GGA-PBEsol gives PtCo2NiB4 (Pm) a ⟨d⟩ from the Pt site to its 7 NNs of 2.262 Å.